TiNi6Al (#123); DFT (r2SCAN) (remark: doubtful: it includes the strain energy of another functional's geometry); formation energy per atom: -0.45 eV atom⁻¹
lithium monoarsenide (#123); DFT (r2SCAN); bulk modulus B_0: 57 GPa